Within PET-OMat-S (machine-learned potential), trigonal TaWNb in P3m1, no. 156 is found to have an elastic stiffness coefficient c11 of 248.3 GPa, an elastic stiffness coefficient c12 of 176.7 GPa, an elastic stiffness coefficient c13 of 155.8 GPa, an elastic stiffness coefficient c33 of 306.6 GPa and an elastic stiffness coefficient c44 of 6.38 GPa.
Within PET-OMat-S (machine-learned potential), B2 AuLi is found to have an elastic stiffness coefficient c11 of 29.86 GPa, an elastic stiffness coefficient c12 of 64.41 GPa and an elastic stiffness coefficient c44 of 37.38 GPa.
rhombohedral Na2Li2OS in R-3m, no. 166 was studied in MACE-MPA-0 (machine-learned potential), where its elastic stiffness coefficient c11 equals 23.49 GPa, its elastic stiffness coefficient c12 equals 42.46 GPa, its elastic stiffness coefficient c13 equals 28.27 GPa, its elastic stiffness coefficient c33 equals 71.05 GPa and its elastic stiffness coefficient c44 equals 26.16 GPa.
Within PET-OMat-S (machine-learned potential), NbMo in R-3m is found to have an elastic stiffness coefficient c11 of 259.5 GPa, an elastic stiffness coefficient c12 of 146.6 GPa, an elastic stiffness coefficient c13 of 145.8 GPa, an elastic stiffness coefficient c33 of 334.2 GPa and an elastic stiffness coefficient c44 of 12.96 GPa.
cubic LaAuCdCu in F-43m, no. 216 was studied in SevenNet-l3i5 (machine-learned potential), where its elastic stiffness coefficient c11 equals 89.96 GPa, its elastic stiffness coefficient c12 equals 58.09 GPa and its elastic stiffness coefficient c44 equals -58.53 GPa.
tetragonal ordered TiGe0.5Si0.5 in P4/mmm, no. 123 was studied in MACE-MPA-0 (machine-learned potential), where its elastic stiffness coefficient c11 equals 199.1 GPa, its elastic stiffness coefficient c12 equals 88.36 GPa, its elastic stiffness coefficient c13 equals 126.2 GPa, its elastic stiffness coefficient c33 equals 272.3 GPa and its elastic stiffness coefficient c44 equals 48.78 GPa.
tetragonal ZnCuO2 in P4/mmm, no. 123 was studied in SevenNet-l3i5 (machine-learned potential), where its elastic stiffness coefficient c11 equals 343.4 GPa, its elastic stiffness coefficient c12 equals 221.5 GPa, its elastic stiffness coefficient c13 equals 26.83 GPa, its elastic stiffness coefficient c33 equals 202.8 GPa and its elastic stiffness coefficient c44 equals -18.77 GPa.
tetragonal DyY2O4Cl in P4/mmm, no. 123 was studied in SevenNet-0 (machine-learned potential), where its elastic stiffness coefficient c11 equals 166.1 GPa, its elastic stiffness coefficient c12 equals 63.06 GPa, its elastic stiffness coefficient c13 equals 19.54 GPa, its elastic stiffness coefficient c33 equals 98.08 GPa and its elastic stiffness coefficient c44 equals -24.92 GPa.